{"formula": "Ru", "sg": "P63/mmc", "case": "cleavage through a sheet of Co on Ru sites in the (0001) plane, 15.79 Co per nm² or 1 per primitive cell of the plane, neutral cell, cut between atomic planes 2.13 Å apart, with Co in the crystal before cleaving", "xc": "DFT-r2SCAN", "q_Bader(Co) [e]": 0.17, "shortest cobalt-ruthenium distance [Å]": 2.57, "local magnetic moment on Co [μB]": 1.82, "elongation along the sheet normal [Å]": -0.27}